Simulation summary

ordered ZnS0.25Te0.75 (Amm2), neutral sulfur-site vacancy, 32-atom cell by DD-RSH-CAM → calculated width of the largest electronic gap close to EF 2.074 eV, calculated HOMO-LUMO energy gap ΔEHL 2.074 eV